Computed values

| Crystal | Symmetry | Case | Method | Result |
|---|---|---|---|---|
| InPdPtY | - | (110) slab, about 12 Å thick, with Cd for the outermost In | DFT-HSE06 | computed bandgap energy 0.0 eV |
| Ti3Mo4RuN8 | Cm | neutral N vacancy (site 6 of 8), 32-atom cell, from the pure elements | DFT-r2SCAN | formation energy E_f 1.0 eV |